Task: estimate the HSE result for ordered Zr$_{0.5}$Ti$_{0.5}$O$_2$ [I$\bar{4}$m2] (superlattice period 1 + 1).
Answer: crystallographic density D$_x$ 4.402 g/cc, mean distance to the closest neighbouring atom 1.977 Å, a 3.882 Å, unit-cell parameter c 10.17 Å, mean nearest-neighbour (NN) distance of titanium for a coordination number of 6 1.971 Å and mean nearest-neighbour (NN) distance of zirconium for a coordination number of 6 2.074 Å
Experiment gives Zr0.5Ti0.5O2 (orthorhombic, Pbcn) a density of 5.06 g/cm³.

Task: estimate the r²SCAN result for Y2SnGe [C2/m] (2 + 2 superlattice).
Answer: crystallographic density D$_x$ 6.101 g/cc, mean distance to the closest neighbouring atom 2.900 Å, a 11.10 Å, lattice parameter b 4.381 Å, unit-cell parameter c 8.267 Å and angle between the a and c axes of the conventional cell 90.39 deg

Task: estimate the r²SCAN result for ordered Ba$_{0.5}$Sr$_{0.5}$FeCoP$_2$ [C222] (superlattice period 1 + 1).
Answer: crystallographic density D$_x$ 5.641 g/cc, mean distance to the closest neighbouring atom 2.400 Å, a 5.278 Å, lattice parameter b 12.22 Å, unit-cell parameter c 5.277 Å and mean nearest-neighbour (NN) distance of barium for a coordination number of 20 3.485 Å

Task: estimate the r²SCAN result for ordered Mg$_{0.5}$Cd$_{0.5}$Te [P$\bar{3}$m1] (superlattice period 1 + 1).
Answer: crystallographic density D$_x$ 5.928 g/cc, mean distance to the closest neighbouring atom 3.003 Å, a 4.273 Å, unit-cell parameter c 6.944 Å, mean nearest-neighbour (NN) distance of magnesium for a coordination number of 6 2.990 Å and mean nearest-neighbour (NN) distance of cadmium for a coordination number of 6 3.043 Å

Task: estimate the HSE result for ZnSiSbAs [Pc] (superlattice period 2 + 2).
Answer: crystallographic density D$_x$ 4.929 g/cc, mean distance to the closest neighbouring atom 2.444 Å, a 7.043 Å, lattice parameter b 8.292 Å, unit-cell parameter c 7.040 Å and angle between the a and c axes of the conventional cell 108.0 deg

Task: estimate the r²SCAN result for Ba$_2$ZrNbO$_6$ [P4/mmm] (superlattice period 1 + 1).
Answer: crystallographic density D$_x$ 6.430 g/cc, mean distance to the closest neighbouring atom 2.227 Å, a 5.872 Å, unit-cell parameter c 4.155 Å, mean nearest-neighbour (NN) distance of zirconium for a coordination number of 6 2.105 Å and mean nearest-neighbour (NN) distance of niobium for a coordination number of 6 2.048 Å

Task: estimate the r2SCAN+rVV10 result for titanium disulphide (TiS$_2$) [R$\bar{3}$m].
Answer: crystallographic density D$_x$ 3.171 g/cc, mean distance to the closest neighbouring atom 2.420 Å, a 3.411 Å, unit-cell parameter c 34.92 Å and mean nearest-neighbour (NN) distance of sulfur for a coordination number of 3 2.420 Å
In experiments on TiS2 (P-3m1), the density is 3.28 g/cm³.

Q: What does r²SCAN give for ordered AgCdIn$_{0.5}$Ga$_{0.5}$ [Pm]?
A: The crystallographic density D$_x$ is 8.666 g/cc, the mean distance to the closest neighbouring atom is 2.851 Å, the a is 5.536 Å, the lattice parameter b is 3.078 Å, the unit-cell parameter c is 7.049 Å and the angle between the a and c axes of the conventional cell is 94.09 deg.

Task: estimate the r²SCAN result for ordered Ni$_3$Si$_{0.5}$Ge$_{0.5}$ [Fm$\bar{3}$m] (superlattice period 1 + 1).
Answer: crystallographic density D$_x$ 8.766 g/cc, mean distance to the closest neighbouring atom 2.475 Å, a 7.001 Å, mean nearest-neighbour (NN) distance of silicon for a coordination number of 12 2.475 Å and mean nearest-neighbour (NN) distance of germanium for a coordination number of 12 2.475 Å

Task: estimate the r²SCAN result for NiPtAuZn [P4/mmm] (1 + 1 superlattice).
Answer: crystallographic density D$_x$ 15.11 g/cc, mean distance to the closest neighbouring atom 2.656 Å, a 3.950 Å, unit-cell parameter c 7.271 Å, mean nearest-neighbour (NN) distance of gold for a coordination number of 12 2.754 Å and mean nearest-neighbour (NN) distance of platinum for a coordination number of 12 2.688 Å

Q: What does GGA-PBEsol give for Co$_2$Ni$_3$Pt$_3$Al$_4$ [Pc] (superlattice period 2 + 2)?
A: The crystallographic density D$_x$ is 10.78 g/cc, the mean distance to the closest neighbouring atom is 2.479 Å, the a is 5.275 Å, the lattice parameter b is 5.410 Å, the unit-cell parameter c is 10.88 Å and the angle between the a and c axes of the conventional cell is 101.8 deg.

Task: estimate the r²SCAN result for LaAg$_2$AlPb [I4mm] (superlattice period 3 + 3).
Answer: crystallographic density D$_x$ 8.197 g/cc, mean distance to the closest neighbouring atom 2.847 Å, a 4.559 Å, unit-cell parameter c 34.43 Å, mean nearest-neighbour (NN) distance of aluminum for a coordination number of 5 2.617 Å and mean nearest-neighbour (NN) distance of lead for a coordination number of 5 2.854 Å